amorphous InGaZnO4 cooled from the melt at 3 K/ps, O atom (bonded to 1 Ga and 2 Zn; 2.87 Å from the defect) at interstitial H (charge -1; as a hydroxyl; nearest metals Ga at 2.4 Å, Zn at 2.5 Å, Zn at 2.9 Å, Zn at 2.9 Å and Ga at 3.1 Å) / r²SCAN (remark: not checked against measurements; a learned potential made the glass; metals trap two of the electrons, and in HSE06 such forms are almost never as stable as charge +1; without the cell's charged background, about 0.2 eV higher per unit of positive charge; with the core hole its sign may differ) / initial-state oxygen 1s core-electron binding energy minus its mean value in the film without defects -0.14 eV / initial-state oxygen 1s core-electron binding energy minus that of the same atom without the defect 0.15 eV